According to r²SCAN+SOC, CB electrons in In4IrBa (Pmma) (remark: The undoped crystal's own electrons and holes change the coefficient by 10 μV/K or more up to 10²¹ per cm³ at 300 K, up to 10²¹ at 600 K and up to 10²¹ at 900 K, and the second set's often at heavier doping and lower temperature too. Those values, of which some even have their sign reversed, hang on the overlap, and on giving electrons and holes the same relaxation time. HSE06 gives these bands no gap) has a thermoelectric power at room temperature and a carrier density of 1e+20 cm⁻³ of 7 uV/K and a thermoelectric power at room temperature and a carrier density of 1e+21 cm⁻³ of 8 uV/K.
At the r²SCAN+SOC level, positive charge carriers (holes) in Al3Ru4B2 (P4/mmm) (remark: The undoped crystal's own electrons and holes change the coefficient by 10 μV/K or more up to 10²¹ per cm³ at 300 K, up to 10²¹ at 600 K and up to 10²¹ at 900 K, and the second set's often at heavier doping and lower temperature too. Those values hang on the overlap, and on giving electrons and holes the same relaxation time. r2SCAN can close a real gap. HSE06 gives these bands no gap) shows a thermoelectric power at room temperature and a carrier density of 1e+18 cm⁻³ of 1 uV/K, a thermoelectric power at room temperature and a carrier density of 1e+19 cm⁻³ of 1 uV/K and a thermoelectric power at room temperature and a carrier density of 1e+20 cm⁻³ of 1 uV/K.
According to HSE06+SOC, electrons in 51R-SiC (R3m) has a thermoelectric power at room temperature and a carrier density of 1e+18 cm⁻³ of -458 uV/K, a thermoelectric power at room temperature and a carrier density of 1e+19 cm⁻³ of -260 uV/K, a thermoelectric power at room temperature and a carrier density of 1e+20 cm⁻³ of -75 uV/K and a thermoelectric power at room temperature and a carrier density of 1e+21 cm⁻³ of -40 uV/K.
At the HSE06+SOC level, positive charge carriers (holes) in ReCsF8 (P4/nmm) (remark: The holes are so heavy that they may hop rather than move in bands, which the calculation assumes) shows a thermoelectric power at room temperature and a carrier density of 1e+18 cm⁻³ of 844 uV/K, a thermoelectric power at room temperature and a carrier density of 1e+19 cm⁻³ of 646 uV/K, a thermoelectric power at room temperature and a carrier density of 1e+20 cm⁻³ of 447 uV/K and a thermoelectric power at room temperature and a carrier density of 1e+21 cm⁻³ of 244 uV/K.
At the HSE06+SOC level, positive charge carriers (holes) in Y4C7 (P21/c) shows a thermoelectric power at room temperature and a carrier density of 1e+21 cm⁻³ of 37 uV/K.
At the r²SCAN+SOC level, CB electrons in kermesite (Sb2OS2) (P-1) shows a thermoelectric power at room temperature and a carrier density of 1e+21 cm⁻³ of -15 uV/K.
At the r²SCAN+SOC level, positive charge carriers (holes) in Cu2S (P43212) (remark: The undoped crystal's own electrons and holes change the coefficient by 10 μV/K or more up to 10¹⁹ per cm³ at 900 K, and the second set's often at heavier doping and lower temperature too. Those values, of which some even have their sign reversed, hang on the gap, and on giving electrons and holes the same relaxation time. r2SCAN usually makes a gap too narrow. HSE06 gives these bands a gap of 1.73 eV) shows a thermoelectric power at room temperature and a carrier density of 1e+20 cm⁻³ of 294 uV/K and a thermoelectric power at room temperature and a carrier density of 1e+21 cm⁻³ of 137 uV/K.
At the HSE06+SOC level, CB electrons in ordered Mg0.2Zn0.8Se (P3m1) shows a thermoelectric power at room temperature and a carrier density of 1e+18 cm⁻³ of -250 uV/K, a thermoelectric power at room temperature and a carrier density of 1e+19 cm⁻³ of -89 uV/K and a thermoelectric power at room temperature and a carrier density of 1e+20 cm⁻³ of -25 uV/K.
At the r²SCAN+SOC level, electrons in TlBe2F5 (C2/c) shows a thermoelectric power at room temperature and a carrier density of 1e+21 cm⁻³ of -23 uV/K.
At the HSE06+SOC level, electrons in Hf2N2S (Immm) shows a thermoelectric power at room temperature and a carrier density of 1e+18 cm⁻³ of -530 uV/K, a thermoelectric power at room temperature and a carrier density of 1e+19 cm⁻³ of -335 uV/K, a thermoelectric power at room temperature and a carrier density of 1e+20 cm⁻³ of -161 uV/K and a thermoelectric power at room temperature and a carrier density of 1e+21 cm⁻³ of -68 uV/K.
According to r²SCAN+SOC, CB electrons in Li8SiO6 (P63cm) has a thermoelectric power at room temperature and a carrier density of 1e+21 cm⁻³ of -21 uV/K.
According to r²SCAN+SOC, CB electrons in C6H10CdCl4N2 (P21/c) has a thermoelectric power at room temperature and a carrier density of 1e+21 cm⁻³ of -7 uV/K.